| crystal | space group | case | method | remark | ΔV/V [%] |
|---|---|---|---|---|---|
| Ba2CoPtN | P4/mmm | at 2 GPa | GGA-PBEsol | - | -2.632 |
| In4Al3P5As2 | R3m | at 4 GPa | HSE06 hybrid DFT | - | -4.769 |
| NOClF4 | I4cm | at 1 GPa | HSE06+D3 | - | -4.220 |
| In2GaTe2S | P4mm | at 3 GPa | r2SCAN+D3(BJ) | - | -7.717 |
| Zr2S | P6_3/mmc | at 10 GPa | r2SCAN meta-GGA | - | -6.819 |
| NaBrF2 | R-3m | at 10 GPa | HSE06 hybrid DFT | - | -19.53 |
| zinc thiogallate | P-3m1 | at 8 GPa | HSE06+D3 | - | -13.46 |
| titania | P6_3/mmc | at 8 GPa | GGA-PBEsol | - | -6.984 |
| Sr2HfTiSe6 | P4mm | at 1 GPa | r2SCAN meta-GGA | - | -1.987 |
| MgCd2Hg2S5 | R3m | at 8 GPa | r2SCAN meta-GGA | - | -10.04 |
| C3H20Cl2N2O5Pt | P-1 | at 1.5 GPa | r2SCAN+D3(BJ) | doubtful: two programs disagree under rVV10 | -7.384 |
| C4F6 | R-3m | at 4.5 GPa | HSE06+D3 | - | -20.77 |
| Cs2BaSrTe2F2 | P4mm | at 1.5 GPa | HSE06 hybrid DFT | - | -5.337 |
| NbSn2SSe5 | P3m1 | at 6 GPa | r2SCAN+D3(BJ) | - | -11.15 |
| CoNiGe2Si2 | R3m | at 2.5 GPa | r2SCAN meta-GGA | - | -1.582 |
| carbon oxysulfide | R3m | at 1 GPa | HSE06+D3 | - | -12.77 |
| In4NPBi2 | P3m1 | at 4 GPa | GGA-PBEsol | - | -9.299 |
| Zr4SiN5 | R-3m | at 6 GPa | r2SCAN meta-GGA | - | -2.329 |
| Co5Al | P-62m | at 4 GPa | GGA-PBEsol | - | -1.763 |
| SnGePb4 | P-3m1 | at 2 GPa | r2SCAN meta-GGA | - | -4.986 |
| CS14 | R-3m | at 3 GPa | r2SCAN+D3(BJ) | - | -14.69 |
| In4GaSb5 | R-3m | at 2 GPa | r2SCAN meta-GGA | - | -3.183 |
| tetragonal bismuth titanate | - | at 5 GPa | r2SCAN meta-GGA | - | -3.298 |
| C10H12N2 | Cc | at 2 GPa | r2SCAN+D3(BJ) | - | -8.469 |